Nb$_{4}$VRu [Cmmm]
functional: OFR2
DOS within ~0.4 eV of E$_{F}$: 0.878 states/eV per atom

Sc$_{4}$As$_{3}$Te [P6$_{3}$/mmc], point defect Pb$_{\mathrm{As}}$ (site 1 of 2), 1 out of 18
functional: r²SCAN
DOS within ~0.4 eV of E$_{F}$: 0.291 states/eV per atom

SnMoSe3Te [P3m1]
functional: r²SCAN+rVV10
DOS within ~0.4 eV of E$_{F}$: 0.182 states/eV per atom

La$_{2}$Cu$_{9}$Mn$_{3}$P$_{7}$ [P$\bar{6}$], point defect As$_{\mathrm{P}}$ (next to 3 Cu and 6 Mn), 1 out of 14
functional: GGA-PBEsol
remark: not the ground state
DOS within ~0.4 eV of E$_{F}$: 0.432 states/eV per atom
spin polarization near the Fermi level: -11.50 %
total magnetic moment per cell: 20.49 μ_B
maximum site-projected spin moment: 3.113 μ_B

Sb$_{8}$Te$_{3}$ [C2/m]
functional: HSE06+D3(BJ)
DOS within ~0.4 eV of E$_{F}$: 0.127 states/eV per atom

Au$_{7}$In$_{6}$Sn$_{2}$ [R3], point defect Ge$_{\mathrm{In}}$ (11-fold site), 1 out of 12
functional: r²SCAN+SOC
DOS within ~0.4 eV of E$_{F}$: 0.375 states/eV per atom

PbFCl-type cerium oxychloride
functional: r²SCAN
remark: doubtful: the run may have ended in a false, metastable or unconverged electronic or spin state
DOS within ~0.4 eV of E$_{F}$: 1.014 states/eV per atom
spin polarization near the Fermi level: 99.53 %

ordered Zr$_{0.5}$Ti$_{0.5}$VN$_{2}$ [R$\bar{3}$m]
functional: optB86b-vdW
DOS within ~0.4 eV of E$_{F}$: 0.661 states/eV per atom

NbSn2S6, Sb substituting for Sn in a sheet, 1 in 8
functional: WC
DOS within ~0.4 eV of E$_{F}$: 0.211 states/eV per atom

SrMgHfPt2 [I-4m2], Au substituting for Pt, 1 in 10
functional: GGA-PBEsol
DOS within ~0.4 eV of E$_{F}$: 0.702 states/eV per atom

L12 Fe$_{3}$Ga [Pm$\bar{3}$m], point defect Hg$_{\mathrm{Ga}}$, dopant: Hg, 25%
functional: r²SCAN+rVV10
DOS within ~0.4 eV of E$_{F}$: 0.568 states/eV per atom
spin polarization near the Fermi level: -51.50 %
total magnetic moment per cell: 29.96 μ_B
maximum site-projected spin moment: 2.656 μ_B

Au$_{2}$Cu$_{4}$Sn$_{5}$Bi [P3m1], point defect V$_{\mathrm{Cu}}^{0}$ (next to 3 Bi, 2 Cu and 3 Sn), 36-atom host supercell
functional: HISS
DOS within ~0.4 eV of E$_{F}$: 0.292 states/eV per atom

SnSi$_{8}$C [Cm]
functional: LDA
DOS within ~0.4 eV of E$_{F}$: 0.137 states/eV per atom

RhNiAuIn [F$\bar{4}$3m]
functional: HSEsol
DOS within ~0.4 eV of E$_{F}$: 0.273 states/eV per atom

Nb$_{4}$WSe$_{10}$ [Cm], point defect V$_{\mathrm{Nb}}^{0}$ (site 4 of 4), 45-atom host supercell
functional: SCAN+rVV10
DOS within ~0.4 eV of E$_{F}$: 0.574 states/eV per atom

Zr$_{5}$Ru$_{6}$Al [C2/m], point defect Ta$_{\mathrm{Zr}}$ (site 3 of 3), 1 out of 10
functional: r²SCAN
DOS within ~0.4 eV of E$_{F}$: 0.228 states/eV per atom

ZrNi$_{4}$Cu [F$\bar{4}$3m]
functional: BLYP
DOS within ~0.4 eV of E$_{F}$: 0.686 states/eV per atom

MnFe$_{6}$Pt$_{3}$Ni$_{4}$ [P4mm], point defect Co$_{\mathrm{Fe}}$ (site 4 of 6), dopant: Co, 8.33%
functional: r²SCAN
DOS within ~0.4 eV of E$_{F}$: 0.641 states/eV per atom
spin polarization near the Fermi level: -55.57 %
total magnetic moment per cell: 50.99 μ_B
maximum site-projected spin moment: 3.705 μ_B

ordered Hf$_{0.5}$Ti$_{0.5}$FeIrGa [P$\bar{4}$m2], point defect V$_{\mathrm{Ti}}^{0}$, 32-atom host supercell
functional: r²SCAN
remark: doubtful
DOS within ~0.4 eV of E$_{F}$: 0.404 states/eV per atom
spin polarization near the Fermi level: 3.97 %
total magnetic moment per cell: 4.568 μ_B
maximum site-projected spin moment: 2.437 μ_B

Ba$_{2}$LaCo$_{2}$TaO$_{8}$ [P4/mmm], point defect V$_{\mathrm{O}}^{0}$ (next to 1 Ta), 28-atom host supercell
functional: GGA-PBEsol
DOS within ~0.4 eV of E$_{F}$: 0.431 states/eV per atom
spin polarization near the Fermi level: -75.05 %
total magnetic moment per cell: 6.549 μ_B
maximum site-projected spin moment: 2.119 μ_B

Ca$_{3}$AuSn$_{3}$Ge$_{2}$ [P31m], point defect Sc$_{\mathrm{Ca}}$, 1 out of 9
functional: GGA-PBEsol
DOS within ~0.4 eV of E$_{F}$: 0.422 states/eV per atom

L12 Pt$_{3}$Ag [Pm$\bar{3}$m], point defect Li$_{\mathrm{Pt}}$, dopant: Li, 16.7%
functional: WC
DOS within ~0.4 eV of E$_{F}$: 0.691 states/eV per atom

1T-titanium diselenide
functional: LDA
DOS within ~0.4 eV of E$_{F}$: 0.371 states/eV per atom

Hf$_{5}$ZrSn$_{2}$Ge [Amm2]
functional: GGA-PBEsol
DOS within ~0.4 eV of E$_{F}$: 0.486 states/eV per atom
enthalpy of mixing ΔH$_{mix}$ from the P$\bar{6}$2m end members Hf$_{6}$Sn$_{2}$Ge and Zr$_{6}$Sn$_{2}$Ge: 12.75 meV per atom

ScTaFe$_{4}$ [F$\bar{4}$3m], point defect Fe$_{\mathrm{Sc}}^{0}$, 24-atom host supercell
functional: HSE06
DOS within ~0.4 eV of E$_{F}$: 0.311 states/eV per atom
spin polarization near the Fermi level: 37.17 %
total magnetic moment per cell: 37.2 μ_B
maximum site-projected spin moment: 3.333 μ_B

ordered Hf$_{0.75}$Zr$_{0.25}$Fe [P4/mmm], point defect Os$_{\mathrm{Fe}}$ (next to 4 Hf and 4 Zr), 1 out of 16
functional: GGA-PBEsol
DOS within ~0.4 eV of E$_{F}$: 0.606 states/eV per atom

Li$_{2}$NiIn [F$\bar{4}$3m]
functional: r²SCAN+rVV10
DOS within ~0.4 eV of E$_{F}$: 0.448 states/eV per atom

ordered Ba$_{0.5}$Ca$_{0.5}$IrO$_{4}$ [C2]
functional: GGA-PBEsol
DOS within ~0.4 eV of E$_{F}$: 0.597 states/eV per atom
spin polarization near the Fermi level: 39.14 %
maximum site-projected spin moment: 0.480 μ_B

Mg$_{8}$LaAg$_{4}$ [I4/mmm]
functional: r²SCAN
DOS within ~0.4 eV of E$_{F}$: 0.500 states/eV per atom

BaTaSe$_{3}$ [P6$_{3}$/mmc], point defect Sc$_{\mathrm{Ba}}$, 1 out of 6
functional: GGA-PBEsol
DOS within ~0.4 eV of E$_{F}$: 0.472 states/eV per atom

NiCo2O4 [Imma], neutral Ni-on-Co antisite (6-fold site), 28-atom cell
functional: optPBE-vdW
remark: doubtful
DOS within ~0.4 eV of E$_{F}$: 0.467 states/eV per atom
spin polarization near the Fermi level: -70.61 %
total magnetic moment per cell: 7 μ_B
maximum site-projected spin moment: 2.359 μ_B

Ca$_{2}$Pt$_{3}$InGa$_{4}$ [P$\bar{4}$m2], point defect V$_{\mathrm{Ga}}^{0}$ (site 3 of 3), 30-atom host supercell
functional: r²SCAN+SOC
DOS within ~0.4 eV of E$_{F}$: 0.435 states/eV per atom